Simulation summary

| crystal | symmetry | method | mean distance from the I site to its first shell of neighbours [Å] |
|---|---|---|---|
| SOI2 | No. 11 | r2SCAN+D3(BJ) | 2.558 |
| Tl2PdHgI6 | No. 12 | DFT (r2SCAN) | 2.639 |
| MoO2I2 | No. 15 | r2SCAN+rVV10 | 2.706 |